Calculations on Al<sub>2</sub>B<sub>2</sub>P<sub>3</sub>Sb (P3m1) with DFT-r2SCAN yield an energy of formation of -0.08 eV/atom. Calculations on Ti<sub>3</sub>GeN<sub>2</sub> (P6<sub>3</sub>/mmc) with SOGGA11 yield an energy of formation of -1.42 eV/atom.